Computed values

Nb3CrO8 in Immm, orthorhombic | DFT-PBE | electronic DOS in a window of about ±0.4 eV centered on the Fermi energy 0.365 states/eV per atom | spin polarization near the Fermi level -32.48 % | largest on-site spin moment 2.665 μB
CoIn3 in P42/mnm, on the lattice of RhIn3 | DFT (LDA) | electronic DOS in a window of about ±0.4 eV centered on the Fermi energy 0.508 states/eV per atom